{"formula": "low-density amorphous InGaZnO4 (5.24 g/cm³)", "case": "O atom (bonded to 2 Ga and 2 Zn at 1.82 to 2.20 Å), pristine, quenched model 8", "xc": "LAK on r2SCAN geometries", "remark": "such values missed their lab check; a learned potential made the glass", "NQCC C_Q for ¹⁷O [MHz]": -2.76}